triclinic Ni3Mn2Ti(PO4)6 (P1) by r²SCAN+U => Vzz at the Ti nucleus 2.53 ×10²¹ V/m², EFG asymmetry (Ti) 0.96, abs(CQ) for Ti 15.1 MHz, highest Ti NQR frequency 2.92 MHz
Hf3Ag2In3 (Immm) by r2SCAN => Vzz at the Ag nucleus 1.88 ×10²¹ V/m², EFG asymmetry (Ag) 0.21